Simulation summary

Bi8Se5Cl (R-3m), far pair; LDA (remark: doubtful: it includes the strain energy of another functional's geometry); pair binding energy (negative = bound) 0.247 eV
InGa5AlSb7 (Cm), far pair; PBEsol; pair binding energy (negative = bound) -0.015 eV
Cd6Hg12I2Te19Zn3 (Cm), close dopant pair; HSE06 (remark: doubtful: it includes the strain energy of another functional's geometry); pair binding energy (negative = bound) 0.160 eV
TiIn7As5Sb3 (Cm), middle pair; HISS (remark: doubtful: it includes the strain energy of another functional's geometry); pair binding energy (negative = bound) 0.149 eV
Ca3O16S2Te3Zr3 (P1), intermediate pair; rev-vdW-DF2 (remark: doubtful: it includes the strain energy of another functional's geometry); pair binding energy (negative = bound) -0.080 eV
Cl9Cs4In2Se (Cm), close dopant pair; PBEsol; pair binding energy (negative = bound) -2.351 eV
Cd8LuS9 (Cm), close dopant pair; vdW-DF (remark: doubtful: it includes the strain energy of another functional's geometry); pair binding energy (negative = bound) 0.458 eV
Ag8Ca2GeLa2Si7 (Cm), intermediate pair; HSE06 (remark: doubtful: it includes the strain energy of another functional's geometry); pair binding energy (negative = bound) 0.000 eV
Ru7SSi8 (P1), middle pair; mBEEF (remark: doubtful: it includes the strain energy of another functional's geometry); pair binding energy (negative = bound) -0.982 eV
AlCa2Sc2Zn7 (Cmm2), close dopant pair; HSE06 (remark: doubtful: it includes the strain energy of another functional's geometry); pair binding energy (negative = bound) -0.038 eV
Cd9SSe3Te5 (P31m), close dopant pair; B1WC (remark: doubtful: it includes the strain energy of another functional's geometry); pair binding energy (negative = bound) 0.109 eV
CdGa6N2P5 (C2), pair in the far arrangement; optPBE-vdW (remark: doubtful: it includes the strain energy of another functional's geometry); pair binding energy (negative = bound) -0.141 eV
C7Nb2PSi2Ta4 (Pm), close dopant pair; HSE06 (remark: doubtful: it includes the strain energy of another functional's geometry); pair binding energy (negative = bound) -3.886 eV
AuC12Mg7 (Cm), pair in the far arrangement; r²SCAN+rVV10; pair binding energy (negative = bound) -0.934 eV
CuNb8Rh7 (C2/m), pair in the far arrangement; MACE-MPA-0 (machine-learned potential); pair binding energy (negative = bound) -0.034 eV
Hf9Zr13Ta2N24 (P31m), middle pair; PBEsol (remark: doubtful: the reference from which the result counts may be unsound); pair binding energy (negative = bound) -0.019 eV
CMg12Se11 (R3), pair in the far arrangement; r2SCAN (remark: doubtful: the cells may be in different spin or electronic states, so their differences needn't come from the stated change); pair binding energy (negative = bound) -0.205 eV
Hf13Re2Te10 (I4), pair in the far arrangement; TM (remark: doubtful: it includes the strain energy of another functional's geometry); pair binding energy (negative = bound) 1.149 eV
PbTa7W8 (C2/m), pair in the far arrangement; HSE06 (remark: doubtful: it includes the strain energy of another functional's geometry); pair binding energy (negative = bound) -0.156 eV
Mg2NS5Zn4 (Cm), intermediate pair; HSE06 (remark: doubtful: it includes the strain energy of another functional's geometry); pair binding energy (negative = bound) -0.205 eV
BiC2V5Zr6 (Cm), close dopant pair; r²SCAN+rVV10+SOC (remark: doubtful: it includes the strain energy of another functional's geometry); pair binding energy (negative = bound) 0.078 eV
AlC2Ge13 (Cm), close dopant pair; HSE12s (remark: doubtful: it includes the strain energy of another functional's geometry); pair binding energy (negative = bound) 0.772 eV
Mn6Co2Al7Ge (I4mm), middle pair; r²SCAN+rVV10 (remark: doubtful: it includes the strain energy of another functional's geometry); pair binding energy (negative = bound) 0.090 eV
Hf2Sn2Ge4SO15 (Cm), close pair; PET-OMat-S (machine-learned potential) (remark: doubtful: the cells may differ in a second way, such as a distortion that only some of them made, so their differences needn't come from the stated change); pair binding energy (negative = bound) -0.788 eV